Simulation summary

AgZnVO4 (I-4) by PET-OMat-S (machine-learned potential) → wavenumber of the lowest-lying optical phonon at the Brillouin zone centre (negative if imaginary) 52.82 cm⁻¹
CoPtSe4 (P2/m), sheet, 2 layers by r2SCAN+rVV10 → work function φ 5.73 eV
Sc8P3S4 (C2/m), neutral scandium monovacancy (VSc) (next to 3 P and 3 S), 30-atom host supercell, chemical potentials taken from the elemental phases by DFT (r2SCAN) → ΔEf 3.15 eV
SnMnAg2Br6 (R-3) by DFT (PBEsol) → average volume per atom 27.2 Å³/atom
TaLaCa2O6 (C2/m) by DFT (PBEsol) → hole effective mass (harmonic mean over directions) 2.181 m_e, Hill shear modulus 52.29 GPa, E_Hill 139.3 GPa, νH 0.333, polycrystalline longitudinal sound velocity 5.965 km/s
CuKCl2, (11-20)-oriented film, thickness ≈ 10 Å, indices referred to the ordered cell, Na substituted for the outermost K by HISS → calculated electronic band gap 5.48 eV
Hf3Ge2 (P4/mbm), Ni substituting for Hf (4-fold site), 1 in 18 by r2SCAN+rVV10 → DOS within ~0.4 eV of EF 0.594 states/eV per atom
Mo2TiGe6 (C222), substitutional arsenic impurity at the germanium site (AsGe) (next to 5 Ge, 2 Mo and 3 Ti), 1 of 24 replaced by SevenNet-0 (machine-learned potential) → substitution energy 0.18 eV